Computed values

compound & space group & functional & result & lab value \\
\hline
potassium lithium selenide KLiSe & P-6m2, #187 & PBEsol & lowest optical-branch frequency at the BZ center (negative for an imaginary mode) 105.9 cm-1; average electronic part of the relative permittivity 3.976; average lattice thermal conductivity at 300 K 2.378 W/m-K; phonon thermal conductivity κ_ph in the plane normal to c at 300 K 2.808 W/m-K; c-axis phonon thermal conductivity κ_ph at T = 300 K 1.518 W/m-K; average κ_L at 300 K (isotopically pure) 2.467 W/m-K & - \\
lithium thioindate (LiInS2) & R3m, #160 & PBEsol & lowest optical-branch frequency at the BZ center (negative for an imaginary mode) 56.56 cm-1; average lattice thermal conductivity at 300 K 9.825 W/m-K; phonon thermal conductivity κ_ph in the plane normal to c at 300 K 12.75 W/m-K; average κ_L at 300 K (isotopically pure) 9.919 W/m-K & LiInS2 (Pna21): thermal conductivity 0.076 W/(cm K) \\